Compound; Case; Theory; Remark; Log10 of the uptake rate on Mo(110) over that on bare HfO2 (250 °C); Log10 of the uptake rate on Mo(110) over that on bare HfO2 (400 °C); Log10 of the uptake rate on Mo(110) over that on bare HfO2 (550 °C)
bare Mo(110) versus bare amorphous HfO2; initial uptake of MoOCl4 with no inhibitor, precursor pressure at the surface 10 Pa; transition-state theory on r2SCAN+rVV10 (no better than guessing on published processes); "this method missed its lab check on sticking probabilities; first steps on ideal surfaces, not a film's selectivity; one patch of a glass that a learned potential made; this approach missed its lab check on selectivity; uptake on Mo(110) may be too high; uptake on bare HfO2 may be too high"; 0.0; 0.0; 0.0